* Y₂Rh₃AuHg₂ in #47: a learned potential, Reuss's bound at 300 K, on a structure that the potential relaxed and DFT didn't MLIP-predicted bulk modulus (Reuss average) at room temperature 130.9 GPa
* Mg₂MnVO₄ in #10: DFT-r2SCAN B_0 171 GPa
* MoCoPd₃P₅ in #4: r²SCAN+rVV10 decomposition energy (negative if stable) 88 meV/atom, electronic density of states at the Fermi level N(E_F) 0.33 per eV per atom
* Co₃NiIn₆ in #8: DFT-r2SCAN largest atom-resolved magnetic moment 1.49 μ_B, saturation magnetization 0.00 T, magnitude of the spin polarisation of the Fermi-level density of states 0.00 %
* Mn₅GeO₁₂ in #65: r²SCAN+U heat of formation -1.85 eV/atom
* TiAg₅Hg in #99: DFT-r2SCAN (remark: the magnetic order is undecided) largest atom-resolved magnetic moment 1.10 μ_B, saturation magnetization 0.09 T, magnitude of the spin polarisation of the Fermi-level density of states 14 %, energy gain of the FM state over the most stable alternative spin configuration -1 meV per magnetic atom
* Ag₂ScSbO₅ in #139: r²SCAN+rVV10 calculated energy gap 0.67 eV
* TiMn7Co16Si8 in Fm-3m: DFT-r2SCAN elastic shear modulus 128 GPa, Young's modulus 324 GPa
* Co₆Pd₃Se₈ in #166: DFT-r2SCAN volume 18.7 Å³ per atom
* Hf₃FeCo₂N in #216: DFT-r2SCAN crystal density 12.15 g/cm³, decomposition energy (negative if stable) 67 meV/atom, cohesive energy 6.16 eV/atom, electronic density of states at the Fermi level N(E_F) 0.51 per eV per atom
* Mn₆CrO₇ in #131: r²SCAN+U B_0 121 GPa
* Sn2Sb2Te5 in P-3m1: r²SCAN+rVV10 elastic shear modulus 24 GPa, Young's modulus 59 GPa
* LiZn₂ScS₄ in #156, (0001)-oriented surface: r²SCAN+rVV10 (remark: may be polar) specific surface energy 1.29 J m-2
* Sr₃Y₂P₄ in #63: DFT-r2SCAN heat of formation -1.46 eV/atom
* MgSc₂TaS₆ in #162: r²SCAN+rVV10 (remark: the magnetic order is undecided) net magnetic moment μ 0.09 μB/atom
* Ba₃In₂F₁₂ in #127, start: r²SCAN: G0W0 from r²SCAN smallest direct quasiparticle gap from G0W0 on top of r2SCAN 8.89 eV, difference between the direct and fundamental band gaps (G0W0 from r2SCAN) 0.00 eV